DFT results

Calculations on an O atom (bonded to 1 In, 1 Ga and 1 Zn; 3.17 Å from the defect) at interstitial H (charge -1; as H on metal; nearest metals Ga at 1.5 Å, Ga at 2.8 Å, Zn at 3.0 Å, Ga at 3.1 Å and Zn at 3.7 Å) in low-density a-InGaZnO₄ (ρ = 5.24 g/cm³) with HSE06 on r²SCAN geometries (remark: such values missed their lab check; a learned potential made the glass; usually not the lowest form at this charge) yield a quadrupole coupling C_Q of ¹⁷O of 4.49 MHz.